Rb2MgHF3, thin (100)-oriented layer, about 10 Å thick ({100} on the underlying tetragonal axes), with K for the outermost Rb by HSEsol -> theoretical E_g 4.9 eV